Formula & Space group & Case & Theory & Remark & Hole effective mass (harmonic mean over directions) [m0] \\
\hline
C2N2O6S2 & C2/c & at 3 GPa & r2SCAN+rVV10 & doubtful & 5.908 \\
GaCl2 & Cm & - & r2SCAN+rVV10 & - & 0.835 \\
ethylene glycol (C$_2$H$_6$O$_2$) & - & - & r2SCAN+rVV10 & - & 5.471 \\
beta-MgMoO4 & C2/m & +4.5% uniaxial strain along [100], other dimensions held & DFT-r2SCAN & doubtful & 6.304 \\